Formula, Space group, Theory, Bulk modulus B [GPa]
Zr5Pt3, P63/mcm, r²SCAN, 153